With PBEsol ΔSCF on r²SCAN+rVV10 geometries, we obtain for a surface O atom (bonded to 3 Hf, and to Hf of the adsorbate; 1.0 Å below the adsorbate-free surface's top heavy atom) beside the adsorbed product of the step O-H* + O-Hf(OMe)3* → (O)2Hf(OMe)2* + MeOH (earlier: Hf(OMe)4 monomer binds at O-H and loses OMe as MeOH) on hydroxylated m-HfO$_2$($\bar{1}$11) slab with 2.3 singly coordinated and 2.3 bridge-bonded OH groups per nm² of surface (adsorbed at an areal density of 0.76/nm²) (remark: its lab check passed, but had no case like this; the product may have lower forms) a core-level O 1s binding energy (from the vacuum level of the adsorbate-free surface, calibrated to one measured line) of 535.53 eV and a core-level O 1s binding-energy shift (relative to the substrate's own line) of 0.18 eV.

With PBEsol ΔSCF on r²SCAN+rVV10 geometries, we obtain for an O atom (in a molecule with no bond to the surface; bonded to H and O; accepting an H bond from O) of intact adsorbed H2O2 on α-cristobalite SiO2(101) with 4.9 single silanols per nm² (coverage 0.61 per nm²) (remark: its lab check passed, but had no case like this; less sure, as electrons probably drifted into a level that the hole pulls down) a core-level O 1s binding energy (from the vacuum level of the adsorbate-free surface, calibrated to one measured line) of 540.95 eV and a core-level O 1s binding-energy shift (relative to the substrate's own line) of 3.01 eV.

With HSE06 ΔSCF on r²SCAN+rVV10 geometries, we obtain for a surface O atom (bonded to H, and to Si of the adsorbate; donating an H bond to O; 1.2 Å below the adsorbate-free surface's top heavy atom) beside reacted SiH2 (turned into H3OSi (with OH from the slab, on Al)) on amorphous Al2O3 with 7.2 OH per nm² (coverage 0.90 per nm²) (remark: its lab check passed, but had no case like this; one small patch, and a learned potential made the glass; the surface is metastable, as it has a lower form; other products may be lower) a core-level O 1s binding energy (from the vacuum level of the adsorbate-free surface, calibrated to one measured line) of 537.02 eV and a core-level O 1s binding-energy shift (relative to the substrate's own line) of 1.03 eV.